Q: What does PBEsol on HSE06 geometries give for a C_B-Mg_B pair in BN (space group F-43m) (charge -1, spin 1/2, about C1 symmetry, nucleus: B with 4 N at 1.54 to 1.59 Å, 2.55 Å from the atom with the most spin) (remark: this charge is never the stable one)?
A: The a_iso(¹¹B) is 10.2 MHz, the ¹¹B anisotropic hyperfine constant b (A∥ = a + 2b) is 1.77 MHz, the nuclear quadrupole coupling constant of ¹¹B is 0.28 MHz and the Voronoi atomic spin population ρ is 0.019 electrons.

Q: What does r2SCAN meta-GGA give for C on Si's site next to Sc on Si's site in 4H-SiC (space group P63mc) (4H polytype, charge -1, on the Si site with 4 C at 1.88 to 1.89 Å) (remark: such values missed their lab check)?
A: The C 1s XPS binding energy shift from the pristine host (initial-state approximation, one atom 1.1 Å away from the defect center) is -0.66 eV, the C 1s XPS binding energy shift from the pristine host (initial-state approximation, one atom 1.5 Å away from the defect center) is 3.12 eV, the mean initial-state C 1s binding energy shift of 2 atoms at 2.3 Å from the defect centre, relative to the pristine crystal is 0.45 eV, the mean initial-state Si 2p binding energy shift of 2 atoms at 2.6 Å from the defect centre, relative to the pristine crystal is -0.44 eV, the C 1s XPS binding energy shift from the pristine host (initial-state approximation, one atom 2.6 Å away from the defect center) is -1.25 eV and the C 1s XPS binding energy shift from the pristine host (initial-state approximation, one atom 2.7 Å away from the defect center) is -1.36 eV.

Task: estimate the transition-state theory on rev-vdW-DF2//r²SCAN+rVV10 result for the ligand transfer F* + CH3OH → OCH3* + HF, which hands OCH3 to a top Zn atom (originally bonded to 4 F and 1 O) on fluorinated wz-ZnO(10-10), 11.9 F nm⁻² (periodic surface cell, 1.34 nm² in area) (remark: r2SCAN+rVV10 missed its lab check on barriers; a higher saddle may lie on the way; the products lie above the transition state; the surface is metastable, as it has a lower form).
Answer: log10 of the reaction rate per free site (s⁻¹) from the gas at 1 Torr and 250 °C 4.6, log10 of the reaction rate per free site (s⁻¹) from the gas at 1 Torr and 350 °C 4.2, common logarithm of the elementary-step rate constant in s⁻¹ at 150 °C, referenced to the adsorbed state 8.8, common logarithm of the elementary-step rate constant in s⁻¹ at 250 °C, referenced to the adsorbed state 9.7 and common logarithm of the elementary-step rate constant in s⁻¹ at 350 °C, referenced to the adsorbed state 10.4

Q: What does LAK with a full core hole on r²SCAN geometries give for an O atom (neighbours Zn at 1.94 Å (which has 4 O), Ga at 1.98 Å (5 O), Zn at 2.08 Å (4 O), Ga at 2.15 Å (5 O); 2.52 Å from the defect) at an O vacancy (charge +2; the missing O was bonded to 1 In and 2 Zn; nearest metals Zn at 2.0 Å, In at 2.0 Å, Zn at 2.1 Å, Ga at 3.5 Å and In at 3.7 Å) in amorphous In-Ga-Zn oxide (In:Ga:Zn = 1:2:1) (1 eV broadening, energy scale calibrated to ZnO's measured peak) (remark: not checked against measurements; a learned potential made the glass; includes a lasting rearrangement of the glass)?
A: The cross section at the 1st of 2 maxima in the O K-edge NEXAFS spectrum is 1.35 Mb and the O K-edge XANES peak height (absolute cross section, 2nd of 2 peaks) is 0.62 Mb.

Task: estimate the DFT-LDA result for Sr/Hf co-doped rocksalt GaN with 4.17% Sr and 4.17% Hf on the cation sites (unstressed, disorder represented by a single Ga44Sr2Hf2N48 quasirandom cell) (remark: the same calculation in r2SCAN+rVV10 missed its lab check).
Answer: E − E_wz 739.5 meV per formula unit

Q: What does LAK on r²SCAN geometries give for an O atom (bonded to 1 In and 2 Ga; 3.94 Å from the defect) at interstitial H (charge -1; as H on metal; nearest metals Ga at 1.5 Å, In at 2.3 Å, Ga at 3.4 Å, Ga at 3.7 Å and Zn at 3.8 Å) in amorphous In-Ga-Zn-O (In:Ga:Zn = 3:2:1) (remark: such values missed their lab check; a learned potential made the glass; usually not the lowest form at this charge; includes a lasting rearrangement of the glass)?
A: The C_Q(¹⁷O) is 4.54 MHz.

Q: What does r2SCAN meta-GGA give for an ordered alloy with platinum at a site fraction x = 1/16 on the copper sublattice of Cu (space group Fm-3m) (neutral Im-3m Cu15Pt cell)?
A: The mean a-axis lattice parameter in terms of the host cell is 3.603 angstrom.

Q: What does r²SCAN ΔSCF on HSE06 geometries give for an O atom (bonded to 1 Si at 1.69 Å and 2 Hf at 2.08 to 2.31 Å; 2.5 Å from the defect's centre; 0.2 Å into the amorphous SiO2 from the SiO2/HfO2 interface nearest the channel's upper face) at an O vacancy (charge 0; 2.1 Å into the amorphous SiO2 from the SiO2/HfO2 interface nearest the channel's upper face) in a stack of HfO2/SiO2 on Si(001) (remark: atoms' shifts narrowly missed their lab check; one small model of the interface)?
A: The ΔE_B(O 1s) relative to the same atom in the defect-free system is -0.26 eV.

Q: What does DD-r²SCAN give for a Ru_Cd center in sphalerite-type CdTe (total spin moment of 0 μB in the +2 charge state and 1 μB in the +1 charge state) (remark: such values missed their lab check)?
A: The E_rel (q = +2, from the q = +1 geometry) is 0.28 eV, the Huang–Rhys factor in charge state +2, starting from the geometry of charge state +1 is 30, the effective phonon energy at charge +2, +2/+1 configuration coordinate is 8 meV, the E_rel (q = +1, from the q = +2 geometry) is 0.29 eV, the Huang–Rhys factor in charge state +1, starting from the geometry of charge state +2 is 30 and the effective phonon energy at charge +1, +2/+1 configuration coordinate is 9 meV.

Task: estimate the rev-vdW-DF2 result for the reaction CH3CH(CH3)OH* → CH3C(CH3)OH* + H* on Ir(111) precovered with 2.9 PF3 per nm² (1.03 nm² cell) (remark: this method missed its lab check on clean surfaces' barriers; any barrier to entering the layer is left out).
Answer: saddle-point energy with respect to the gaseous reactant -0.19 eV

Task: estimate the binary-encounter-Bethe (BEB) theory on Hartree-Fock orbitals with an ωB97M-V threshold result for gaseous SbCl (name: antimony monochloride) (remark: this method missed its lab check).
Answer: total electron-impact ionization cross section at the peak 8.24 Å²

Task: estimate the TASK result for N-decorated O vacancy near the interface of amorphous Hf0.5Zr0.5O2 on amorphous SiO2 (within non-crystalline Hf0.5Zr0.5O2, 1.2 Å from interface no. 1) (remark: one site in one model; a metastable level in HSE06; the defect moves or rebonds away from this site; includes a wider rearrangement of the stack; its depth differs with its charge; the same calculation in HSE06 missed its lab check).
Answer: E_t − E_v (+3/+2), a-Hf0.5Zr0.5O2 2.86 eV and E_t − E_v (+2/+1), a-Hf0.5Zr0.5O2 1.59 eV